Computed values

diamond cubic Si (space group Fd-3m, no. 227), substitutional indium impurity paired with an interstitial oxygen atom, charge 0, spin 1/2, about Cs symmetry, nucleus: Si with 3 Si at 2.32 to 2.35 Å and 1 In at 2.53 Å, 3.79 Å from the atom with the most spin
functional: PBEsol on HSE06 geometries
remark: the isotropic part lacks core polarization
²⁹Si Fermi contact term: -30.2 MHz
²⁹Si anisotropic hyperfine parameter b (with A∥ = a + 2b): -11.1 MHz